Simulation summary

Task: estimate the PBEsol result for AgCdHgGaTe4 (I-4).
Answer: energy of formation -0.24 eV per atom

Task: estimate the PBEsol result for ordered Sc0.25Al0.75N (P3m1, no. 156) (-0.5% biaxial strain parallel to (0001)) (remark: without LO-TO splitting).
Answer: top optical phonon 800 cm⁻¹

Q: What does r2SCAN give for Cu5AuIn2 (I4/mmm, no. 139)?
A: The density is 10.54 g/cm³, the mean distance to the nearest neighbour is 2.707 Å, the lattice constant a is 5.689 Å, the lattice constant c is 7.248 Å and the mean distance from the Cu site to its 12 nearest neighbours is 2.753 Å.

Task: estimate the HSE06 result for YCu3Sb2 (P-3m1).
Answer: density of states within about 0.2 eV of the Fermi level 0.069 states/eV per atom